Computed values

cyclo[C(CC)CCC(CH2)CHCH]_ads → cyclo[C(CC)CCC(CH)CHCH]_ads + H_ads at the ruthenium (10-15) surface by harmonic transition-state theory on optB88-vdW//rev-vdW-DF2 (remark: the same calculation in rev-vdW-DF2 missed its lab check on barriers) => log10 of the forward rate constant in s⁻¹ at 200 °C 4.6, log10 of the forward rate constant in s⁻¹ at 300 °C 6.1, log10 of the forward rate constant in s⁻¹ at 400 °C 7.1, 300 °C reverse rate constant per site at unit coverages, log10(k/s⁻¹) 7.7
elementary step MoO(C2H5)F3* + * → MoO(C2H4)F3* + H* on Mo(110) by harmonic transition-state theory on optB88-vdW//rev-vdW-DF2 (remark: the same calculation in rev-vdW-DF2 missed its lab check on barriers) => log10 of the forward rate constant in s⁻¹ at 200 °C 5.8, log10 of the forward rate constant in s⁻¹ at 300 °C 7.0, log10 of the forward rate constant in s⁻¹ at 400 °C 7.9, 300 °C reverse rate constant per site at unit coverages, log10(k/s⁻¹) 1.3